| Crystal | System | Method | Remark | Core-level N 1s binding-energy shift (relative to N bonded to 2 C and Ta in gaseous Ta(NMe2)5, the mean over its unlike such atoms) [eV] | Initial-state part of the N 1s shift (relative to N bonded to 2 C and Ta in gaseous Ta(NMe2)5, the mean over its unlike such atoms) [eV] | Final-state (screening) part of the N 1s shift (relative to N bonded to 2 C and Ta in gaseous Ta(NMe2)5, the mean over its unlike such atoms) [eV] |
|---|---|---|---|---|---|---|
| dried amorphous SiO2, with strained, exposed Si and 1.4 free OH per nm² | N atom (in C2H6N; bonded to 2 C, and to Si of the surface) of reacted Ta(NMe2)5 (split into C8H24N4Ta (on O) and C2H6N (on Si)), coverage 0.69 per nm² | r2SCAN ΔSCF on r2SCAN+rVV10 geometries | not checked against measurements; one small patch, and a learned potential made the glass; the surface is metastable, as it has a lower form; other products may be lower | 1.63 | 1.52 | 0.11 |